First-principles data

Q: What does scalar-relativistic r2SCAN give for a pair of neutral Mg and Ta atoms in vacuum (unrestricted formalism, lowest electronic state obtained)?
A: The 2M_S at R = 0.6 Å is 3, the 2M_S at R = 0.7 Å is 1, the 2M_S at R = 0.8 Å is 1, the 2M_S at R = 0.9 Å is 1, the 2M_S at R = 1 Å is 3 and the 2M_S at R = 1.1 Å is 5.

Q: What does scalar-relativistic r2SCAN give for a pair of neutral Ar and Y atoms in vacuum (unrestricted formalism, lowest electronic state obtained)?
A: The 2M_S at R = 2 Å is 1.

Q: What does scalar-relativistic LDA give for a pair of neutral Mo and Pb atoms in vacuum (unrestricted formalism, lowest electronic state obtained) (remark: unlike r2SCAN's)?
A: The 2M_S at R = 1.4 Å is 0.00.

Q: What does scalar-relativistic r2SCAN give for an isolated pair of neutral F and Ar atoms (lowest electronic state found, spin-unrestricted) (remark: spin-contaminated, so the true ground state's may differ)?
A: The 2M_S at R = 0.1 Å is 1.

Q: What does scalar-relativistic r2SCAN give for a pair of neutral Ca and Pd atoms in vacuum (unrestricted formalism, lowest electronic state obtained)?
A: The 2M_S at R = 0.8 Å is 0.00, the 2M_S at R = 0.9 Å is 0.00, the 2M_S at R = 1 Å is 0.00, the 2M_S at R = 1.1 Å is 0.00, the 2M_S at R = 1.2 Å is 0.00 and the 2M_S at R = 1.3 Å is 0.00.

Task: estimate the scalar-relativistic CCSD(T) result for a pair of neutral Li and Cs atoms in vacuum (unrestricted formalism, lowest electronic state obtained) (remark: less sure, as one determinant describes the pair poorly; unlike r2SCAN's).
Answer: 2M_S at R = 2 Å 0.00

Q: What does scalar-relativistic r2SCAN give for a pair of neutral C and Sr atoms in vacuum (unrestricted formalism, lowest electronic state obtained)?
A: The 2M_S at R = 1 Å is 0.00, the 2M_S at R = 1.1 Å is 0.00, the 2M_S at R = 1.2 Å is 0.00, the 2M_S at R = 1.3 Å is 0.00, the 2M_S at R = 1.4 Å is 0.00 and the 2M_S at R = 1.5 Å is 0.00.

Task: estimate the scalar-relativistic LDA result for an isolated pair of neutral Be and Ge atoms (lowest electronic state found, spin-unrestricted) (remark: unlike r2SCAN's).
Answer: 2M_S at R = 1.1 Å 0.00

Task: estimate the scalar-relativistic r2SCAN result for an isolated pair of neutral Cs and Ta atoms (lowest electronic state found, spin-unrestricted).
Answer: 2M_S at R = 0.4 Å 0.00, 2M_S at R = 0.45 Å 0.00, 2M_S at R = 0.5 Å 2, 2M_S at R = 0.7 Å 2, 2M_S at R = 0.8 Å 2 and 2M_S at R = 0.9 Å 2

Task: estimate the scalar-relativistic ωB97M-V result for a pair of neutral Ba and Hg atoms in vacuum (unrestricted formalism, lowest electronic state obtained) (remark: unlike r2SCAN's).
Answer: 2M_S at R = 0.8 Å 4, 2M_S at R = 2.8 Å 0.00 and 2M_S at R = 3 Å 0.00

Task: estimate the scalar-relativistic ωB97M-V result for an isolated pair of neutral Te and La atoms (lowest electronic state found, spin-unrestricted) (remark: unlike r2SCAN's).
Answer: 2M_S at R = 1.1 Å 1, 2M_S at R = 1.3 Å 1 and 2M_S at R = 1.8 Å 1

Q: What does scalar-relativistic r2SCAN give for an isolated pair of neutral Hg and Tl atoms (lowest electronic state found, spin-unrestricted)?
A: The 2M_S at R = 2.8 Å is 1.

Q: What does scalar-relativistic r2SCAN give for a pair of neutral O and Ar atoms in vacuum (unrestricted formalism, lowest electronic state obtained)?
A: The 2M_S at R = 0.35 Å is 2, the 2M_S at R = 0.4 Å is 0.00, the 2M_S at R = 0.45 Å is 0.00, the 2M_S at R = 0.5 Å is 0.00, the 2M_S at R = 0.6 Å is 0.00 and the 2M_S at R = 0.7 Å is 0.00.

Task: estimate the scalar-relativistic LDA result for an isolated pair of neutral Sr and Ba atoms (lowest electronic state found, spin-unrestricted) (remark: unlike r2SCAN's).
Answer: 2M_S at R = 0.6 Å 2, 2M_S at R = 0.7 Å 0.00, 2M_S at R = 1.4 Å 2, 2M_S at R = 1.5 Å 2 and 2M_S at R = 1.6 Å 2

Q: What does scalar-relativistic MP2 give for an isolated pair of neutral Ti and La atoms (lowest electronic state found, spin-unrestricted) (remark: unlike r2SCAN's)?
A: The 2M_S at R = 1.5 Å is 1.

Q: What does scalar-relativistic Hartree-Fock give for a pair of neutral K and Lu atoms in vacuum (unrestricted formalism, lowest electronic state obtained) (remark: unlike r2SCAN's)?
A: The 2M_S at R = 0.45 Å is 2, the 2M_S at R = 0.5 Å is 2, the 2M_S at R = 0.6 Å is 2, the 2M_S at R = 0.7 Å is 2, the 2M_S at R = 0.8 Å is 2 and the 2M_S at R = 0.9 Å is 4.

Q: What does scalar-relativistic CCSD(T) give for an isolated pair of neutral Ga and Xe atoms (lowest electronic state found, spin-unrestricted) (remark: unlike r2SCAN's)?
A: The 2M_S at R = 0.7 Å is 1.

Q: What does scalar-relativistic Hartree-Fock give for an isolated pair of neutral Ag and La atoms (lowest electronic state found, spin-unrestricted) (remark: unlike r2SCAN's)?
A: The 2M_S at R = 0.6 Å is 4 and the 2M_S at R = 0.7 Å is 4.

Task: estimate the scalar-relativistic Hartree-Fock result for a pair of neutral C and F atoms in vacuum (unrestricted formalism, lowest electronic state obtained) (remark: unlike r2SCAN's).
Answer: 2M_S at R = 0.125 Å 3 and 2M_S at R = 0.35 Å 3

Q: What does scalar-relativistic Hartree-Fock give for a pair of neutral Rb and Au atoms in vacuum (unrestricted formalism, lowest electronic state obtained) (remark: unlike r2SCAN's)?
A: The 2M_S at R = 0.45 Å is 2.

Task: estimate the scalar-relativistic Hartree-Fock result for a pair of neutral Zr and In atoms in vacuum (unrestricted formalism, lowest electronic state obtained) (remark: unlike r2SCAN's).
Answer: 2M_S at R = 1.1 Å 5, 2M_S at R = 1.5 Å 5, 2M_S at R = 1.6 Å 5, 2M_S at R = 1.8 Å 3 and 2M_S at R = 2 Å 5

Q: What does scalar-relativistic PBE0 give for a pair of neutral Mg and Au atoms in vacuum (unrestricted formalism, lowest electronic state obtained) (remark: unlike r2SCAN's)?
A: The 2M_S at R = 0.45 Å is 1.

Task: estimate the scalar-relativistic CCSD(T) result for a pair of neutral Be and Os atoms in vacuum (unrestricted formalism, lowest electronic state obtained) (remark: unlike r2SCAN's).
Answer: 2M_S at R = 1 Å 0.00

Q: What does scalar-relativistic LDA give for an isolated pair of neutral Ru and Bi atoms (lowest electronic state found, spin-unrestricted) (remark: unlike r2SCAN's)?
A: The 2M_S at R = 0.9 Å is 1 and the 2M_S at R = 1.3 Å is 1.

Q: What does scalar-relativistic r2SCAN give for a pair of neutral Na and Sc atoms in vacuum (unrestricted formalism, lowest electronic state obtained)?
A: The 2M_S at R = 0.125 Å is 2, the 2M_S at R = 0.15 Å is 2, the 2M_S at R = 0.25 Å is 0.00, the 2M_S at R = 0.3 Å is 0.00, the 2M_S at R = 0.35 Å is 0.00 and the 2M_S at R = 0.4 Å is 0.00.

Q: What does scalar-relativistic Hartree-Fock give for an isolated pair of neutral P and K atoms (lowest electronic state found, spin-unrestricted) (remark: unlike r2SCAN's)?
A: The 2M_S at R = 2 Å is 2.

Q: What does scalar-relativistic r2SCAN give for a pair of neutral He and Ba atoms in vacuum (unrestricted formalism, lowest electronic state obtained)?
A: The 2M_S at R = 0.125 Å is 0.00, the 2M_S at R = 0.15 Å is 0.00, the 2M_S at R = 0.2 Å is 2, the 2M_S at R = 0.25 Å is 2, the 2M_S at R = 0.3 Å is 2 and the 2M_S at R = 0.35 Å is 0.00.

Task: estimate the scalar-relativistic r2SCAN result for a pair of neutral Na and Nb atoms in vacuum (unrestricted formalism, lowest electronic state obtained).
Answer: 2M_S at R = 0.5 Å 2, 2M_S at R = 0.6 Å 0.00, 2M_S at R = 0.7 Å 0.00, 2M_S at R = 0.8 Å 0.00, 2M_S at R = 0.9 Å 0.00 and 2M_S at R = 1 Å 0.00

Q: What does scalar-relativistic CCSD(T) give for an isolated pair of neutral He and Hg atoms (lowest electronic state found, spin-unrestricted) (remark: unlike r2SCAN's)?
A: The 2M_S at R = 0.35 Å is 0.00 and the 2M_S at R = 0.4 Å is 0.00.

Q: What does scalar-relativistic r2SCAN give for a pair of neutral Ti and Pd atoms in vacuum (unrestricted formalism, lowest electronic state obtained)?
A: The 2M_S at R = 1.3 Å is 2, the 2M_S at R = 1.4 Å is 2, the 2M_S at R = 1.5 Å is 2, the 2M_S at R = 1.6 Å is 2, the 2M_S at R = 1.8 Å is 2 and the 2M_S at R = 2 Å is 2.

Q: What does scalar-relativistic Hartree-Fock give for a pair of neutral Ti and Tl atoms in vacuum (unrestricted formalism, lowest electronic state obtained) (remark: unlike r2SCAN's)?
A: The 2M_S at R = 0.4 Å is 3, the 2M_S at R = 0.6 Å is 3, the 2M_S at R = 1 Å is 5, the 2M_S at R = 1.1 Å is 5 and the 2M_S at R = 1.8 Å is 5.

Q: What does scalar-relativistic r2SCAN give for a pair of neutral Cu and Pt atoms in vacuum (unrestricted formalism, lowest electronic state obtained)?
A: The 2M_S at R = 0.8 Å is 1, the 2M_S at R = 0.9 Å is 1, the 2M_S at R = 1 Å is 1, the 2M_S at R = 1.1 Å is 1, the 2M_S at R = 1.2 Å is 1 and the 2M_S at R = 1.3 Å is 1.